1. surface obtained by adding 5.3 O atoms per nm² to bare Ru(0001), recoil ejection of Ru from the surface, one trajectory following a 11.19 eV push of Ru directly away from the surface along its normal, 9 Ru-Ru and 2 Ru-O bonds holding it, 1.21 Å beneath the uppermost atom, 0.76 nm² cell at 0 K: r2SCAN molecular dynamics change in potential energy ΔU at t = 111.2 fs 8.70 eV, change in potential energy ΔU at t = 144.2 fs 9.31 eV, change in potential energy ΔU at t = 186.2 fs 9.82 eV
2. a-Ga-Zn-O (cation ratio Ga:Zn = 5:1), Ga atom (neighbours O at 1.82, 1.83, 1.84 and 1.93 Å; nearest metal Ga at 3.05 Å; 2.35 Å from the defect) at an O vacancy (charge +2; the missing O was bonded to 2 Ga and 1 Zn; nearest metals Ga at 1.6 Å, Ga at 2.4 Å, Zn at 2.8 Å, Ga at 3.4 Å and Ga at 3.6 Å): LAK on r2SCAN geometries (remark: such values missed their lab check; a learned potential made the glass) quadrupole interaction constant C_Q of the ⁷¹Ga nucleus 22.7 MHz, asymmetry parameter η of the electric field gradient tensor 0.43
3. complexation of aqueous [VO(OH)₃] by C₆H₈O₇ to form [VO(C₆H₆O₇)(OH)(H₂O)] with loss of H₂O, ligand, in any protonation state: citrate: ωB97M-V/SMD//B3LYP-D4 with 12 explicit outer waters (remark: not checked against measurements, and ωB97M-V/SMD's mean absolute error on binding constants is 2.5 log units) log K at 25 °C 4.4, standard reaction Gibbs energy at 25 °C -25.3 kJ/mol
4. (CH₃)₃CNH₂* → CH₃C(CH₂)(CH₃)NH₂* + H* on Mo(110) precovered with 10.7 CO/nm², slab area 1.12 × 10⁻¹⁴ cm² per cell: rev-vdW-DF2 (remark: this method missed its lab check on clean surfaces' barriers; any barrier to entering the layer is left out) transition-state level on the energy profile, with the gas-phase reactant as zero 0.29 eV
5. amorphous In-Ga-Zn oxide (In:Ga:Zn = 3:2:1), O atom (neighbours In at 2.06 Å (which has 5 O), In at 2.07 Å (5 O), In at 2.15 Å (6 O)), defect-free, quenched sample 8, 1 eV broadening, energy scale calibrated to ZnO's measured peak: LAK with a full core hole on r2SCAN geometries (remark: such values missed their lab check; a learned potential made the glass) rising-edge energy at 0.25 Mb in the O K-edge absorption spectrum 531.11 eV, center of mass of the O K-edge XAS spectrum between 528 and 548 eV 538.16 eV, energy of the 1st of 4 peaks in the oxygen K-edge X-ray absorption spectrum 532.3 eV, energy of the 2nd of 4 peaks in the O K-edge XANES 535.2 eV, O K-edge XAS peak energy E_peak (3rd of 4) 539.7 eV, O K-edge NEXAFS peak position (4th of 4) 546.4 eV
6. a-Ga-Zn-O (cation ratio Ga:Zn = 1:1), O atom (of a hydroxyl; neighbours Ga at 1.88 Å (which has 4 O), Zn at 1.94 Å (4 O); H at 0.981 Å; 0.98 Å from the defect) at interstitial H (charge +1; as a hydroxyl; nearest metals Zn at 2.3 Å, Zn at 2.3 Å, Ga at 2.4 Å, Zn at 2.5 Å and Ga at 3.0 Å): r2SCAN with a full core hole (remark: such values missed their lab check; a learned potential made the glass) shift in the O K-edge absorption threshold with respect to the same atom without the defect 1.91 eV, E_centroid(with defect) − E_centroid(without defect) for the same atom's O K-edge absorption 1.23 eV
7. Ge(100)-(2×1) slab with one OH at the same end of every dimer in a row and one H at the opposite end, C atom (in C6H18N3Zr; bonded to 3 H and N; one of 6 alike) of the adsorbed product of the step O-H* + Zr(NMe2)4 → O-Zr(NMe2)3* + HNMe2, coverage 0.78 × 10¹⁴ cm⁻²: PBEsol ΔSCF on r2SCAN+rVV10 geometries (remark: not checked against measurements; the product may have lower forms) ΔEB C 1s relative to Zr(NMe2)4 in the gas phase, C with 3 H and N neighbours, averaged over 8 atoms -0.55 eV
8. loss of one F atom from adsorbed SiF₃ to the Rh(100) surface, leaving SiF₂* and F*: RPBE//rev-vdW-DF2 transition-state energy relative to the adsorbed reactant 1.29 eV
9. bare β-Si₃N₄ (101̄0) surface, C atom (in C2H5Zn; bonded to 2 H, C and Zn) of reacted ZnEt2 (split into C2H5Zn (on N) and C2H5 (on Si)), coverage 0.76 × 10¹⁴ cm⁻²: PBEsol ΔSCF on r2SCAN+rVV10 geometries (remark: not checked against measurements; other products may be lower) core-level binding-energy shift of C 1s with respect to C bonded to 2 H, C and Zn in ZnEt2 vapor -0.45 eV
10. a free-standing (001) film of 6 cation layers cut from monoclinic (P21/c) HfO2, 2×1 cell, bare, doped with 1 Nb for Hf and 1 N for O per 53 Å² cell, dopants in the middle layers: r2SCAN+rVV10 (remark: not checked against measurements) average effective coordination number of Nb 5.7, average Nb bond length 2.034 Å, average q_Bader(Nb) 2.74 e, average number of cations coordinated to N 4, average N bond length 2.170 Å, average q_Bader(N) -1.58 e
11. amorphous ZrO₂ layer between (001)-oriented TiN electrodes with an additional 5.2 oxygen atoms per square nanometre, O atom (bonded to 2 Zr at 1.96 to 2.11 Å with an angle of 120°; 1.4 Å from the defect's centre; 4.3 Å into the amorphous ZrO2 from the electrode's outer plane) at an O vacancy (4.1 Å into the amorphous ZrO2 from the electrode's outer plane) in a stack: PBEsol ΔSCF on r2SCAN geometries (remark: atoms' shifts narrowly missed their lab check; one small model of the interface; includes a wider rearrangement of the stack; atoms move off their sites; a lower structure may be missing; the shift's zero is unsure by a few tenths of an eV) O 1s core-level shift relative to the mean binding energy 3 to 5.5 Å from the metal in defect-free amorphous ZrO₂ 0.14 eV, initial-state contribution to the O 1s core-level shift relative to the average line 3 to 5.5 Å from the metal in defect-free amorphous ZrO₂ 0.28 eV, final-state relaxation contribution to the O 1s BE shift relative to the average for atoms 3 to 5.5 Å from the metal in pristine amorphous ZrO₂ -0.14 eV
12. reaction Ir(MeCp)(chd)* → Ir(MeCp)* + chd* on Ir(111) precovered with 3.7 NH per nm², 1.61 nm² cell, chd: 1,3-cyclohexadiene: rev-vdW-DF2 (remark: this method missed its lab check on clean surfaces' barriers; the layer has a lower arrangement that the search missed; the search may have missed a lower arrangement of the layer; the path may rise further; only an estimate, as no saddle converged) transition-state energy relative to the adsorbed reactant 1.02 eV, transition-state level on the energy profile, with the gas-phase reactant as zero 0.08 eV
13. SiHI* → SiI* + H* on Si/Ti-terminated Ti₅Si₃(0001): r2SCAN+rVV10//rev-vdW-DF2 (remark: not checked against measurements; run without spin, with rev-vdW-DF2's change with spin added; the program warned about an electronic state) ΔrE for separately adsorbed species -0.60 eV
14. monoclinic zirconium oxide, N_{O} center, at the O site with 3 Zr neighbors (average distance 2.09 Å), spin moment 1 μB in the +2 charge state and 0 μB in the +1 charge state, with the +2 charge state in a metastable structure: HSE06 hybrid DFT (remark: one charge is never the lowest (negative U)) total mass-weighted distortion ΔQ (+2/+1) 2.13 amu^½ Å, largest single-atom relaxation between charge states +2 and +1 0.16 Å
15. germanium(IV) nitride (Ge₃N₄) in P6₃/m, No. 176, β-Si₃N₄-type phase, tensile loading in the [101̄0] direction, all other stresses zero: r2SCAN meta-GGA (remark: past the peak, where the crystal may have given way) volumetric strain at a tensile strain of 23.1% 8.7 %
16. CoSi in P213, free-standing 1.35 nm diameter [110] nanowire, 84 atoms per repeat, as Co42Si42: PBEsol on rescaled r2SCAN geometries maximum magnetic moment per atomic site 1.12 μB, min. on-site moment μ_min (negative if antiparallel to μ_max) -0.44 μB, Σμ_i over all atoms in the 84-atom cell 6.19 μB